First-principles data

Crystal & Symmetry & Case & Theory & Remark & log₁₀ c_eq (dissolved F atoms per host atom, T = 100 °C) & log₁₀ c_eq (dissolved F atoms per host atom, T = 400 °C) & log₁₀ c_eq (dissolved F atoms per host atom, T = 800 °C) \\
\hline
cubic Nb & Im-3m, cubic & interstitial fluorine (F_{i}), 1 bar F2 atmosphere, in the absence of compound formation & r2SCAN+rVV10 on rescaled r2SCAN geometries & not checked against measurements; beyond the dilute limit, so only a formal value & 28.5 & 14.2 & 7.7 \\